First-principles data

Formula & Space group & Case & Method & on-site magnetic moment of V in the -1 charge state, integrated over the PAW sphere [μ_B] \\
\hline
monoclinic Al$_7$BN$_8$ & Cm, No. 8 & vanadium substituting for B, alloy with ordered site occupancies & r²SCAN & 2.42 \\